Task: estimate the WC result for AuCuIn₂ (Amm2) (remark: doubtful).
Answer: mean Fermi speed 10.12 10⁵ m/s

Q: What does PET-OMat-S (machine-learned potential) give for In₅CuS₄Se₄ (P4̄2m)?
A: The compression modulus is 28 GPa.

Q: What does DFT-r2SCAN give for In₃AlGaBAs₆ (Cm) (remark: doubtful: the gap is so narrow that the bands may be inverted)?
A: The CBM effective mass is 0.06 m0.

Q: What does r2SCAN+D3(BJ)-ATM give for titanium orthosilicate (I4̄m2)?
A: The E_form is -3.05 eV per atom.

Task: estimate the DFT-r2SCAN result for TlRbS (R3m).
Answer: E_form -0.85 eV per atom

Task: estimate the DFT-HSE06 result for PtNbSi (P6₃mc).
Answer: computed band gap Eg 0.00 eV

Q: What does DFT-r2SCAN give for AgSr₂ (Pnnm) (P = 2 GPa) (remark: without LO-TO splitting)?
A: The maximum zone-center phonon frequency (no LO-TO splitting) is 142 cm-1.

Task: estimate the DFT-PBEsol result for GaCuCl₄ (I4̄).
Answer: frequency of the lowest Γ-point optical mode (negative values denote imaginary frequencies) 53.11 cm-1, mean high-frequency relative permittivity 3.391, orientationally averaged refractive index in the long-wavelength limit 1.841 and refractive index difference ne − no 0.082

Task: estimate the DFT (LDA) result for IrKS₂ (R3̄m).
Answer: DOS near EF (about ±0.2 eV) 0.283 states/eV per atom and mean Fermi speed 2.260 10⁵ m/s

Task: estimate the BEEF-vdW result for In₃As₂N (Cmc2₁).
Answer: cell volume per atom 24.6 A^3/atom

Q: What does PBE0 give for GaAlIn₄P₂As₄ (Cm) (+1.5% biaxial strain parallel to (001)) (remark: doubtful: the k-mesh, or the interpolation on it, may be too coarse)?
A: The computed minimum direct band gap is 1.301 eV.

Q: What does PET-OMat-S (machine-learned potential) give for IrLaGe (P4/nmm)?
A: The stiffness matrix element C44 is 27.48 GPa, the Poisson's ratio (Voigt–Reuss–Hill average) is 0.231, the aggregate compressional wave velocity VP is 3.495 km s⁻¹, the polycrystalline shear wave velocity is 2.067 km s⁻¹ and the Debye temperature derived from elastic moduli is 241.7 K.

Task: estimate the DFT-HSE06 result for MoCr₃Ti₂ (R3̄m).
Answer: DOS near EF (about ±0.4 eV) 0.428 states/eV per atom, Hill-averaged shear modulus GH 73.55 GPa, aggregate Young's modulus Y (VRH) 198.6 GPa, Γ-point frequency of the computational cell's topmost phonon branch 399.4 cm-1, formation energy referenced to the Fd3̄m phases of TiCr₂ and TiMo₂ 28.09 meV per atom and Poisson's ratio (Voigt–Reuss–Hill average) 0.350

Task: estimate the BEEF-vdW result for Sc₄As₃Se (Pm3̄m).
Answer: Poisson's ratio (Voigt–Reuss–Hill average) 0.225, aggregate compressional wave velocity VP 5.661 km s⁻¹, polycrystalline shear wave velocity 3.371 km s⁻¹ and Debye temperature derived from elastic moduli 404.4 K

Task: estimate the MGGAC result for KRb₃Fr₂H₆ (Cm) (remark: doubtful).
Answer: CBM effective mass 0.52 m0

Q: What does DFT-r2SCAN give for Cd₂InTlF₄Cl₂ (I4mm) (P = 2 GPa)?
A: The ΔV/V is -4.139 %.